Computed values

r²SCAN predicts that BaCuP₂O₇ (space group P1̄) has an elastic constant (C11) of 224 GPa, an elastic constant (C12) of 34.5 GPa, an elastic constant (C13) of 51.2 GPa, an elastic constant (C22) of 71.0 GPa, an elastic constant (C23) of 27.8 GPa and an elastic constant (C33) of 144 GPa. r²SCAN predicts that Sc₈CO₃S₃ (space group R3̄m) has an elastic constant (C11) of 241 GPa, an elastic constant (C12) of 69.6 GPa, an elastic constant (C13) of 69.6 GPa, an elastic constant (C33) of 223 GPa, an elastic constant (C44) of 87.1 GPa and an elastic constant (C14) of -7.1 GPa. r²SCAN predicts that ScHfAl₂ (space group Cmmm) has an elastic constant (C11) of 159 GPa, an elastic constant (C12) of 80.0 GPa, an elastic constant (C13) of 55.3 GPa, an elastic constant (C22) of 136 GPa, an elastic constant (C23) of 71.0 GPa and an elastic constant (C33) of 177 GPa. r²SCAN gives Ti2IrGa3 (space group P63/mmc) an elastic constant (C11) of 256 GPa, an elastic constant (C12) of 161 GPa, an elastic constant (C13) of 62.6 GPa, an elastic constant (C33) of 225 GPa and an elastic constant (C44) of 69.6 GPa. r²SCAN gives Pd₆AgAu₂ (space group C2/m) an elastic constant (C11) of 226 GPa, an elastic constant (C12) of 152 GPa, an elastic constant (C13) of 122 GPa, an elastic constant (C22) of 198 GPa, an elastic constant (C23) of 153 GPa and an elastic constant (C33) of 227 GPa. r²SCAN predicts that Na₃Hg₂ (space group P4₂/mnm) has an elastic constant (C11) of 25.5 GPa, an elastic constant (C12) of 15.9 GPa, an elastic constant (C13) of 13.1 GPa, an elastic constant (C33) of 33.6 GPa, an elastic constant (C44) of 9.0 GPa and an elastic constant (C66) of 13.9 GPa. r²SCAN gives SrPd5Te2 (space group Immm) an elastic constant (C11) of 116 GPa, an elastic constant (C12) of 64.7 GPa, an elastic constant (C13) of 69.7 GPa, an elastic constant (C22) of 176 GPa, an elastic constant (C23) of 98.9 GPa and an elastic constant (C33) of 139 GPa. r2SCAN+U+rVV10 gives Mo2NCl7 (space group P-1) an elastic constant (C11) of 20.1 GPa, an elastic constant (C12) of 13.1 GPa, an elastic constant (C13) of 7.7 GPa, an elastic constant (C22) of 29.7 GPa, an elastic constant (C23) of 6.0 GPa and an elastic constant (C33) of 17.9 GPa. r2SCAN+rVV10 predicts that CuAlGeTe₄ (space group I4̄) has an elastic constant (C11) of 60.8 GPa, an elastic constant (C12) of 30.6 GPa, an elastic constant (C13) of 28.5 GPa, an elastic constant (C33) of 58.5 GPa, an elastic constant (C44) of 30.3 GPa and an elastic constant (C66) of 34.7 GPa. r²SCAN predicts that Rh₂HfIn (space group I4/mmm) has an elastic constant (C11) of 272 GPa, an elastic constant (C12) of 139 GPa, an elastic constant (C13) of 160 GPa, an elastic constant (C33) of 262 GPa, an elastic constant (C44) of 99.5 GPa and an elastic constant (C66) of 118 GPa. r²SCAN predicts that SrSiTeO₆ (space group P3̄1c) has an elastic constant (C11) of 293 GPa, an elastic constant (C12) of 116 GPa, an elastic constant (C13) of 57.5 GPa, an elastic constant (C33) of 145 GPa, an elastic constant (C44) of 48.2 GPa and an elastic constant (C15) of 22.3 GPa. r2SCAN+rVV10 predicts that C₂H₈Cl₂CoN₄S₂ (space group Cc) has an elastic constant (C46) of -0.6 GPa. r²SCAN predicts that IrCuZn₆ (space group Pmm2) has an elastic constant (C44) of 39.7 GPa, an elastic constant (C55) of 57.5 GPa and an elastic constant (C66) of 41.0 GPa. r2SCAN+rVV10 predicts that Ba2Sr2Bi2O (space group I4/mmm) has an elastic constant (C11) of 79.8 GPa, an elastic constant (C12) of 26.4 GPa, an elastic constant (C13) of 20.3 GPa, an elastic constant (C33) of 70.6 GPa, an elastic constant (C44) of 19.6 GPa and an elastic constant (C66) of 40.9 GPa. r2SCAN+rVV10 gives KNb₂PS₁₀ (space group Pca2₁) an elastic constant (C11) of 104 GPa, an elastic constant (C12) of 15.4 GPa, an elastic constant (C13) of 11.5 GPa, an elastic constant (C22) of 27.2 GPa, an elastic constant (C23) of 11.2 GPa and an elastic constant (C33) of 31.8 GPa. r²SCAN gives HfTaFe₂ (space group P4/mmm) an elastic constant (C11) of 334 GPa, an elastic constant (C12) of 108 GPa, an elastic constant (C13) of 118 GPa, an elastic constant (C33) of 306 GPa, an elastic constant (C44) of 61.6 GPa and an elastic constant (C66) of 65.4 GPa.